Crystal & Space group & Case & Functional & Remark & Result \\
\hline
amorphous In-Zn oxide (In:Zn = 5:1) & - & - & HISS & a learned potential made the glass; larger cells give narrower gaps & calculated gap with tail states 2.76 eV \\
methylated a-SiO$_{2}$ (SiOCH model) with 2.8 Si-CH$_{3}$ and 1.4 OH per nm² & - & full inhibitor layer of butyltrihydroxysilane (bound by Si(nBu)(OH)3 → SiC4H11O3* + H*, opening a bond of the surface), supercell area 1.45 nm², surface density 2.8 molecules per nm² & r²SCAN+rVV10 & one patch of a glass that a learned potential made; the slab may have a lower form & highest occupied level of the slab (relative to vacuum) -7.03 eV; lowest unoccupied level of the slab (relative to vacuum) -1.71 eV \\
N_O in amorphous In-Ga-Zn-O (In:Ga:Zn = 3:1:2) & - & O site, d(In–O) = 2.08, 2.09, 2.12 Å in the defect-free cell & HSE06 & a learned potential made the glass; not checked against measurements, and a related check on crystals missed; one site in one model & transition level above valence band (+1/-1) 1.60 eV \\
dipolar dissociation (DD) channel e⁻ + TeHBr → H⁻ + [TeBr]⁺ + e⁻ (gas phase) & - & - & r²SCAN-D4//ωB97X-D3(BJ) & not checked against measurements & thermochemical threshold energy at 0 K 10.40 eV \\
the reaction Al(N(CH3)2)Br* → AlBr* + N(CH3)2* on Al-terminated Al3Ta(110) & - & - & harmonic transition-state theory on RPBE//rev-vdW-DF2 & - & log10 of the forward rate constant in s⁻¹ (200 °C) 1.9; log10 of the forward rate constant in s⁻¹ (300 °C) 3.9; log10 of the forward rate constant in s⁻¹ (400 °C) 5.3 \\
AlFI$_{2}$* → AlFI* + I* on Al/Co-terminated CoAl(110) & - & - & harmonic transition-state theory on RPBE//rev-vdW-DF2 & - & log10 of the reaction probability per collision from the gas (300 °C) 0.0 \\
ZrPt & Cmcm & r2SCAN structure, axes a < c < b & r2SCAN & the lattice has imaginary phonons at 295 K in one or more functionals & mean Fermi velocity 5.75 ×10⁵ m/s \\
beta-Ga$_{2}$O$_{3}$ & C2/m, no. 12 & N–vacancy defect pair ($\mathrm{N_{O}}$–$\mathrm{V_{O}}$), charge 0, spin 1/2, on the O site with 3 Ga at a mean 1.91 Å and the O site with 4 Ga at a mean 2.01 Å, about Cs symmetry, nucleus: O with 3 Ga at 1.84 to 1.96 Å, 3.52 Å from the atom with the most spin, mean of 2 alike & r²SCAN on HSE06 geometries & this charge is never the stable one; in a test radical the isotropic part was over 25% off the all-electron value & isotropic ¹⁷O hyperfine coupling a -12.7 MHz; axial ¹⁷O hyperfine coupling b (A∥ = a + 2b) -1.90 MHz \\
non-crystalline In–Ga–Zn oxide with [In]:[Ga]:[Zn] = 4:1:1 & - & O atom (bonded to 3 In; 3.09 Å from the defect) at an O vacancy holding one H (charge +1; as H on metal; the missing O was bonded to 3 In and 1 Zn; nearest metals Zn at 1.9 Å, In at 2.1 Å, In at 2.2 Å, In at 2.4 Å and In at 3.6 Å) & r2SCAN & not checked against measurements; a learned potential made the glass; without the cell's charged background, about 0.2 eV higher per unit of positive charge; with the core hole its sign may differ & initial-state O 1s binding-energy shift (relative to its element's mean in the defect-free film) -0.28 eV; initial-state O 1s binding-energy shift (relative to the same atom without the defect) 0.13 eV \\
a Ge dangling bond (backed by two Ge and one O) near the interface of SiO2 on Ge(001) & - & 0.6 Å into the Ge from interface 1, total charge 0, reaction: Ge• + H2O → Ge-OH + H & r²SCAN+rVV10 + transition-state theory with a kT/h prefactor & one path at one site in one model; the bonds that change differ from those named; the released atom ends up bonded, not free; not checked against measurements & log10 of the zero-point-corrected reverse rate per second (at 125 °C) 10.7; log10 of the zero-point-corrected reverse rate per second (at 400 °C) 11.8 \\
HfCl3 adsorbed on Hf/N-terminated HfN(100) & - & - & detailed balance with unit sticking on rev-vdW-DF2 & this method missed its lab check on binding energies & log10 of the desorption rate constant in s⁻¹ (200 °C) -24.0; log10 of the desorption rate constant in s⁻¹ (300 °C) -16.6; log10 of the desorption rate constant in s⁻¹ (400 °C) -11.5 \\
clean (11$\bar{2}$0) AlN & - & neutral Si atom on Al's site, in-plane supercell area of 1.07 nm² & r²SCAN+rVV10 & includes a rearrangement of the surface; the reference has a trapped carrier, so it depends on that one's depth & change in the cell's outward dipole (with Si in the fourth atomic layer, from the slab with Si in the fifth atomic layer) 0.19 e Å \\
Ga dangling bond (backed by three N) with added O near the interface of SiO2 on the polar faces of GaN & - & 0.6 Å inside GaN from interface 1, SiO$_{2}$/GaN on the (0001) Ga face & HISS & one site in one model; a metastable level in HSE06; a lower structure may be missing; the passivant also bonds to other atoms; the same calculation in HSE06 missed its lab check & transition level above valence band of GaN (0/-1) 1.37 eV \\
B on S's site in free-standing monolayer 1T-HfS2 & - & - & r²SCAN+rVV10 & depends on the cell's size; a lower bound, as the guest's own compounds aren't counted; not checked against measurements & formation energy when neutral (Hf-rich, with B from α-B) 3.17 eV; formation energy when neutral (S-rich, with B from α-B) 5.78 eV \\
Si_2O≡Si dangling bond near the Si(001)/HfSiO$_{4}$ interface & - & 0.6 Å deep in Si, interface 2, bottom Si(001)/HfSiO$_{4}$ interface & HSE06 & one site in one model & net spin moment (charge state 0) 1 μB; length of the Si atom's shortest bond, to O (charge state 0) 1.652 Å; intrinsic atomic orbital (IAO) charge of the Si atom (charge state 0) 0.51 e; largest Hirshfeld spin of one atom, on Si (charge state 0) 0.55 μB \\
bare amorphous InGaZnO4 & - & N atom (bonded to 2 C and Zr) of intact adsorbed Zr(NMe2)4, coverage 0.86 per nm² & PBEsol ΔSCF on r²SCAN+rVV10 geometries & not checked against measurements; one small patch, and a learned potential made the glass; partly dissociated, with a bond stretched by over 18% & core-level N 1s binding-energy shift (relative to N bonded to 2 C and Zr in gaseous Zr(NMe2)4) 0.80 eV \\